DFT results

| Formula | Symmetry | Case | experimental value | Theory | Remark | Result |
|---|---|---|---|---|---|---|
| Na3SbAs2I2 | Fmm2 | - | - | DFT-PBEsol | - | formation energy -0.44 eV/atom |
| β-Pd3Mg | Pm-3m, no. 221 | - | - | DFT (LDA) | doubtful | mean Fermi velocity 3.450 10⁵ m/s |
| MnFeGe4 | I422 | +2% biaxial strain in the (100) plane | - | DFT-PBEsol | - | lattice constant c 5.001 Å; density 7.712 g/cm³; mean distance to the nearest neighbour 2.522 Å; shortest distance from Ge to its first shell of neighbours 2.532 Å; longest distance from Ge to its first shell of neighbours 3.176 Å; strain normal to the (100) plane -0.853 % |
| trigonal Sc2Ge2S5 | P-3m1, no. 164 | - | - | DFT (LDA) | - | hole mass (harmonic mean over directions) 0.465 m_e |
| PdNiSi | P-62m | +3% uniaxial strain along [0001] | - | PET-OMat-S (machine-learned potential) | - | energy relative to the unstrained cell 3.461 meV/atom; uniaxial stress, positive in tension 3.229 GPa |
| Y2HfGeO7 | Cm | +1.6% uniaxial strain along [010] | - | HSE06@PBE | - | calculated smallest direct gap 6.118 eV |
| Si4Ge3Sn | Cm | +1.6% uniaxial strain along [010] | - | GFN1-xTB (tight binding) | - | calculated band gap 0.00 eV |
| orthorhombic copper silver selenide (AgCuSe) | Cmcm, no. 63 | - | - | DFT-r2SCAN | - | longest distance from Se to its first shell of neighbours 2.558 Å |
| orthorhombic NbTiSi4 | Amm2, no. 38 | - | - | DFT-PBEsol | - | formation energy -0.59 eV/atom |
| tetragonal NiCo2Fe | P4/mmm, no. 123 | +2.4% biaxial strain in the (001) plane | - | DFT-PBEsol | - | lattice constant a 2.503 Å; lattice constant c 6.874 Å; density 8.960 g/cm³; mean distance to the nearest neighbour 2.459 Å; shortest distance from Fe to its first shell of neighbours 2.483 Å; longest distance from Fe to its first shell of neighbours 2.503 Å |
| orthorhombic WHfO5 | Pmn21, no. 31 | - | - | DFT-PBEsol | doubtful | hole mass (harmonic mean over directions) 1.478 m_e |
| monoclinic As4OSe4Te | Cm, no. 8 | on the lattice of Sb4OSe4Te | - | PBE+D3(BJ) | - | calculated band gap 0.00 eV |
| orthorhombic ZnCd2Te3 | Imm2, no. 44 | +1.5% uniaxial strain along [001] | - | MACE-MPA-0 (machine-learned potential) | - | lowest optical phonon at the zone centre (negative if imaginary) 35.70 cm⁻¹ |
| WMo3N2 | C2/m | - | - | DFT-r2SCAN | - | density of states within about 0.4 eV of the Fermi level 0.542 states/eV per atom |
| Nb2CAs MAX phase | - | -1.5% biaxial strain in the (0001) plane | - | DFT-PBEsol | - | density of states within about 0.2 eV of the Fermi level 0.379 states/eV per atom; energy relative to the unstrained cell 5.943 meV/atom; mean in-plane stress, positive in tension -4.162 GPa |
| rutile titanium dioxide | - | -1% uniaxial strain along [100] | unstrained TiO2 (rutile, P42/mnm): a = 4.587, c = 2.954 Å, density 4.25 g/cm³ (from X-ray cell) | DFT-PBEsol | - | lattice constant c 2.945 Å; density 4.281 g/cm³; mean distance to the nearest neighbour 1.944 Å; shortest distance from O to its first shell of neighbours 1.944 Å; longest distance from O to its first shell of neighbours 1.974 Å; mean transverse strain 0.380 % |